{"compound": "amorphous multicomponent oxide with In, Ga and Zn cations in a mole ratio of 4:2:3", "system": "O atom (bonded to 1 In, 1 Ga and 1 Zn at 1.80 to 2.06 Å), non-defective cell, melt-quench realization 6", "method": "HSE06 on r²SCAN geometries", "remark": "such values missed their lab check; a learned potential made the glass", "quadrupole coupling C_Q of ¹⁷O [MHz]": 4.91}
{"compound": "InGaZnO4 quenched into the amorphous state at 270 K ps⁻¹", "system": "O atom (bonded to 1 In, 1 Ga and 2 Zn; 3.37 Å from the defect) at an O vacancy holding one H (charge -1; as H on metal; the missing O was bonded to 1 In, 1 Ga and 2 Zn; nearest metals Zn at 1.7 Å, Zn at 1.8 Å, Ga at 1.8 Å, In at 2.6 Å and Zn at 3.3 Å)", "method": "LAK on r²SCAN geometries", "remark": "such values missed their lab check; a learned potential made the glass; it may ionize in a larger cell; metals trap two of the electrons, and in HSE06 such forms are almost never as stable as charge +1", "quadrupole coupling C_Q of ¹⁷O [MHz]": 3.03}
{"compound": "amorphous In-Ga-Zn oxide (In:Ga:Zn = 2:1:1)", "system": "O atom (bonded to 4 In; to 3 In without the defect; 3.53 Å from the defect) at interstitial H (charge -1; as a hydroxyl; nearest metals In at 2.8 Å, In at 2.8 Å, In at 2.9 Å, In at 3.0 Å and In at 3.1 Å)", "method": "HSE06 on r²SCAN geometries", "remark": "such values missed their lab check; a learned potential made the glass; it may ionize in a larger cell; metals trap two of the electrons, and in HSE06 such forms are almost never as stable as charge +1; includes a lasting rearrangement of the glass", "quadrupole coupling C_Q of ¹⁷O [MHz]": 2.56}
{"compound": "amorphous multicomponent oxide with In, Ga and Zn cations in a mole ratio of 1:2:1", "system": "O atom (bonded to 1 In, 1 Ga and 2 Zn at 1.91 to 2.25 Å), non-defective cell, melt-quench realization 1", "method": "LAK on r²SCAN geometries", "remark": "such values missed their lab check; a learned potential made the glass", "quadrupole coupling C_Q of ¹⁷O [MHz]": 1.92}
{"compound": "amorphous In-Ga-Zn oxide (In:Ga:Zn = 2:1:3)", "system": "O atom (bonded to 2 In and 2 Zn at 1.98 to 2.16 Å), defect-free, quenched sample 1", "method": "HSE06 on r²SCAN geometries", "remark": "such values missed their lab check; a learned potential made the glass", "quadrupole coupling C_Q of ¹⁷O [MHz]": 1.79}
{"compound": "amorphous Ga-Zn oxide (Ga:Zn = 5:1)", "system": "O atom (bonded to 3 Ga; 2.62 Å from the defect) at interstitial H (charge +1; as a hydroxyl; nearest metals Ga at 2.3 Å, Ga at 2.4 Å, Zn at 2.4 Å, Ga at 2.7 Å and Ga at 2.8 Å)", "method": "DFT (r2SCAN)", "remark": "such values missed their lab check; a learned potential made the glass", "quadrupole coupling C_Q of ¹⁷O [MHz]": 4.30, "field-gradient asymmetry η": 0.49}
{"compound": "amorphous indium gallium oxide with an atomic In:Ga ratio of 1:5", "system": "O atom (of a hydroxyl; neighbours Ga at 1.96 Å (which has 5 O), In at 2.15 Å (6 O); H at 0.995 Å; 1.0 Å from the defect) at interstitial H (charge +1; as a hydroxyl; nearest metals Ga at 2.4 Å, Ga at 2.5 Å, In at 2.5 Å, Ga at 2.8 Å and Ga at 2.9 Å)", "method": "LAK on r²SCAN geometries", "remark": "such values missed their lab check; a learned potential made the glass", "quadrupole coupling C_Q of ¹⁷O [MHz]": 5.37, "field-gradient asymmetry η": 0.86}
{"compound": "amorphous In-Ga-Zn oxide (In:Ga:Zn = 1:1:4)", "system": "O atom (bonded to 4 Zn at 1.97 to 2.08 Å), defect-free, quenched sample 1", "method": "LAK on r²SCAN geometries", "remark": "such values missed their lab check; a learned potential made the glass", "quadrupole coupling C_Q of ¹⁷O [MHz]": -2.35}
{"compound": "amorphous multicomponent oxide with In, Ga and Zn cations in a mole ratio of 2:1:2", "system": "O atom (bonded to 2 In, 1 Ga and 1 Zn at 1.88 to 2.37 Å), non-defective cell, melt-quench realization 4", "method": "HSE06 on r²SCAN geometries", "remark": "such values missed their lab check; a learned potential made the glass", "quadrupole coupling C_Q of ¹⁷O [MHz]": 2.42}
{"compound": "amorphous multicomponent oxide with In, Ga and Zn cations in a mole ratio of 5:1:6", "system": "O atom (bonded to 3 In at 2.15 to 2.21 Å), non-defective cell, melt-quench realization 4", "method": "HSE06 on r²SCAN geometries", "remark": "such values missed their lab check; a learned potential made the glass", "quadrupole coupling C_Q of ¹⁷O [MHz]": 2.93}
{"compound": "amorphous multicomponent oxide with In, Ga and Zn cations in a mole ratio of 2:2:1", "system": "O atom (bonded to 2 In and 1 Zn at 1.89 to 2.07 Å), non-defective cell, melt-quench realization 2", "method": "r²SCAN with semicore states", "remark": "such values missed their lab check; a learned potential made the glass", "quadrupole coupling C_Q of ¹⁷O [MHz]": 5.92}
{"compound": "amorphous indium gallium oxide with an atomic In:Ga ratio of 2:1", "system": "O atom (bonded to 2 In and 1 Ga at 1.84 to 2.16 Å), non-defective cell, melt-quench realization 1", "method": "HSE06 on r²SCAN geometries", "remark": "such values missed their lab check; a learned potential made the glass", "quadrupole coupling C_Q of ¹⁷O [MHz]": 5.65}
{"compound": "amorphous multicomponent oxide with In, Ga and Zn cations in a mole ratio of 1:3:6", "system": "O atom (bonded to 1 Ga and 3 Zn; 3.61 Å from the defect) at an O vacancy holding one H (charge -1; as H on metal; the missing O was bonded to 1 Ga and 2 Zn; nearest metals Ga at 1.5 Å, Zn at 1.7 Å, Zn at 1.8 Å, Zn at 2.7 Å and Ga at 3.3 Å)", "method": "LAK on r²SCAN geometries", "remark": "such values missed their lab check; a learned potential made the glass; metals trap two of the electrons, and in HSE06 such forms are almost never as stable as charge +1; the sign means little, as η is near 1", "quadrupole coupling C_Q of ¹⁷O [MHz]": 1.22}
{"compound": "amorphous multicomponent oxide with In, Ga and Zn cations in a mole ratio of 3:2:1", "system": "O atom (bonded to 1 In, 2 Ga and 1 Zn; to 1 In and 2 Ga without the defect; 2.98 Å from the defect) at an O vacancy holding one H (charge +1; as H on metal; the missing O was bonded to 2 In and 1 Zn; nearest metals In at 1.9 Å, Zn at 2.3 Å, In at 2.6 Å, Ga at 2.9 Å and Ga at 3.3 Å)", "method": "LAK on r²SCAN geometries", "remark": "such values missed their lab check; a learned potential made the glass; includes a lasting rearrangement of the glass", "quadrupole coupling C_Q of ¹⁷O [MHz]": 2.14}
{"compound": "amorphous In-Zn oxide (In:Zn = 2:1)", "system": "O atom (bonded to 2 In and 1 Zn; 3.22 Å from the defect) at an O vacancy holding one H (charge -1; as H on metal; the missing O was bonded to 3 In and 1 Zn; nearest metals In at 1.8 Å, In at 2.0 Å, Zn at 2.1 Å, In at 3.2 Å and In at 3.4 Å)", "method": "LAK on r²SCAN geometries", "remark": "such values missed their lab check; a learned potential made the glass; it may ionize in a larger cell; metals trap two of the electrons, and in HSE06 such forms are almost never as stable as charge +1; includes a lasting rearrangement of the glass", "quadrupole coupling C_Q of ¹⁷O [MHz]": 4.31}
{"compound": "amorphous multicomponent oxide with In, Ga and Zn cations in a mole ratio of 3:1:1", "system": "O atom (bonded to 1 In, 1 Ga and 1 Zn; 3.31 Å from the defect) at an O vacancy (charge +2; the missing O was bonded to 2 In and 2 Zn; nearest metals In at 2.2 Å, In at 2.3 Å, Zn at 2.4 Å, Zn at 2.8 Å and Zn at 3.0 Å)", "method": "LAK on r²SCAN geometries", "remark": "such values missed their lab check; a learned potential made the glass", "quadrupole coupling C_Q of ¹⁷O [MHz]": 3.24}